Computed values

compound & space group & system & functional & remark & result \\
\hline
ZnAlON & Pmc21 & electrons & HSE06 + spin-orbit coupling & - & Seebeck coefficient S at room temperature and doping concentration 1e+18 cm⁻³ -339 μV K⁻¹; Seebeck coefficient S at room temperature and doping concentration 1e+19 cm⁻³ -156 μV K⁻¹; Seebeck coefficient S at room temperature and doping concentration 1e+20 cm⁻³ -43 μV K⁻¹ \\
CaGe$_{3}$S$_{4}$ & Cmcm & holes & HSE06 + spin-orbit coupling & - & Seebeck coefficient S at room temperature and doping concentration 1e+18 cm⁻³ 320 μV K⁻¹; Seebeck coefficient S at room temperature and doping concentration 1e+19 cm⁻³ 137 μV K⁻¹; Seebeck coefficient S at room temperature and doping concentration 1e+20 cm⁻³ 35 μV K⁻¹ \\
Ga$_{2}$Mn & P4/mmm & - & r²SCAN & - & Mn root mean square displacement (1D RMSD) at 298 K 0.069 Å; Ga root mean square displacement (1D RMSD) at 298 K 0.094 Å \\
CoCrSbO6 & P42nm & at 600 K & r2SCAN+U & - & frequency at 50% cumulative lattice thermal conductivity 100 cm^-1; frequency at 90% cumulative lattice thermal conductivity 277 cm^-1 \\
AlMg$_{14}$CuO$_{16}$ & P4/mmm & - & r²SCAN & - & Cu root mean square displacement (1D RMSD) at 298 K 0.100 Å; Mg root mean square displacement (1D RMSD) at 298 K 0.066 Å; Al root mean square displacement (1D RMSD) at 298 K 0.071 Å; O root mean square displacement (1D RMSD) at 298 K 0.065 Å \\
Mg3V2O8 & Cmce & - & r²SCAN & - & electronic part of the relative permittivity (ε$_{el}$) 3.56; ionic contribution to the dielectric constant 5.40; refractive index 1.89; birefringence 0.027; electronic zero-frequency reflectivity R(0) 0.094; electronic polarisability 15.7 Å³ per formula unit \\
Co$_{2}$TbB$_{2}$ & I4/mmm & - & r²SCAN & - & u$_{rms}$,∥c(Tb, 298 K) 0.065 Å; r.m.s. amplitude of thermal vibration of Tb transverse to the c-axis at T = 298 K 0.067 Å; u$_{rms}$,∥c(Co, 298 K) 0.064 Å; r.m.s. amplitude of thermal vibration of Co transverse to the c-axis at T = 298 K 0.050 Å; u$_{rms}$,∥c(B, 298 K) 0.085 Å; r.m.s. amplitude of thermal vibration of B transverse to the c-axis at T = 298 K 0.065 Å \\
NiRhF6 & R-3 & - & r2SCAN+U & - & Ni root mean square displacement (1D RMSD) at 0 K 0.041 Å; Rh root mean square displacement (1D RMSD) at 0 K 0.033 Å; F root mean square displacement (1D RMSD) at 0 K 0.061 Å \\
CrAl$_{6}$Ca$_{4}$O$_{16}$ & I$\bar{4}$ & - & r²SCAN & - & phonon frequency ω of the mode with the highest Raman intensity 923 cm^-1; percentage of the total Raman spectral area in the strongest line 40; Raman scattering efficiency S of the strongest mode 78 ×10⁻⁹ per cm per sr; total Raman scattering efficiency 190 ×10⁻⁹ per cm per sr; average electronic contribution to the dielectric constant 2.66 \\
ZnGaAlSe4 & I-4 & - & r²SCAN & - & elastic modulus c$_{16}$ 0.9 GPa \\
AuOF & R$\bar{3}$ & - & r²SCAN & - & largest phonon frequency in the Brillouin zone 683 cm^-1; maximum ω$_{LO}$(Γ) 682 cm^-1; mean phonon frequency 324 cm^-1; Debye temperature θ$_{D}$ from the average phonon frequency 622 K; largest phonon band gap 180 cm^-1; ZPVE 60.3 meV/atom \\
LaGeBO$_{5}$ & P3$_{1}$ & - & r²SCAN & - & largest linear electro-optic coefficient 0.82 pm/V; maximum n³r 5.20 pm/V; largest electro-optic n³r normalised to the permittivity along the field 0.46 pm/V \\
chalcopyrite CdGeAs$_{2}$ & - & electrons as charge carriers & r2SCAN + spin-orbit coupling & The undoped crystal's own electrons and holes change the coefficient by 10 μV/K or more up to 10¹⁸ per cm³ at 600 K and up to 10¹⁸ at 900 K, and the second set's often at heavier doping and lower temperature too. Those values hang on the gap, and on giving electrons and holes the same relaxation time. r2SCAN usually makes a gap too narrow. HSE06 gives these bands a gap of 0.52 eV & Seebeck coefficient S at T = 600 K and doping concentration 1e+18 cm⁻³ -132 μV K⁻¹; Seebeck coefficient S at T = 600 K and doping concentration 1e+19 cm⁻³ -67 μV K⁻¹ \\
Be$_{4}$CdTe$_{5}$ & I$\bar{4}$m2 & T = 300 K & r2SCAN+rVV10 & - & intragranular κ$_{lat}$ along the a axis (grain size 100 nm) 8.0 W/m·K; lattice thermal conductivity along the b axis within a single 100 nm grain 8.0 W/m·K; intragrain lattice thermal conductivity along c for a grain size of 100 nm 1.8 W/m·K \\
Tm$_{2}$BaSe$_{4}$ & Pnma & T = 600 K & r2SCAN+rVV10 & - & frequency at 50% cumulative lattice thermal conductivity 39 cm^-1; frequency at 90% cumulative lattice thermal conductivity 90 cm^-1 \\
AlBa$_{2}$Te$_{4}$ & P2$_{1}$/m & holes & r2SCAN + spin-orbit coupling & The undoped crystal's own electrons and holes change the coefficient by 10 μV/K or more up to 10²⁰ per cm³ at 300 K, up to 10²¹ at 600 K and up to 10²¹ at 900 K, and the second set's often at heavier doping and lower temperature too. Those values, of which some even have their sign reversed, hang on the overlap, and on giving electrons and holes the same relaxation time. r2SCAN can close a real gap. HSE06 gives these bands no gap & Seebeck coefficient S at T = 600 K and doping concentration 1e+18 cm⁻³ 0 μV K⁻¹; Seebeck coefficient S at T = 600 K and doping concentration 1e+19 cm⁻³ 0 μV K⁻¹; Seebeck coefficient S at T = 600 K and doping concentration 1e+20 cm⁻³ 0 μV K⁻¹; Seebeck coefficient S at T = 600 K and doping concentration 1e+21 cm⁻³ -5 μV K⁻¹ \\